kagome Fe3Sn2 (space group R-3m) by rVV10 → unit cell dimension a 5.356 Å, unit-cell parameter c 19.932 Å; vs lab value: a = 5.344, c = 19.845 Å (rhombohedral)